Calculated properties

| formula | symmetry | system | theory | result |
|---|---|---|---|---|
| cubic molybdenum | Im3̄m | Ta_Mo-O_i pair, supercell, N_sites = 108 | DFT (r2SCAN) | Ta-O distance (in the most stable configuration found) 2.12 Å |
| the second transition state in the aqueous cleavage of the Ta-O bond of TaO(OH)2-OTaO(OH)2 (a cluster model of Ta2O5) by HF2⁻ | - | 3 further explicit waters, etchant at 1 mol/L, a path on which the metal first binds the new group; at this point: H transfer | B3LYP-D4/C-PCM | Ta-O distance (bond to the leaving group) 2.030 Å; magnitude of the imaginary frequency 254 cm-1 |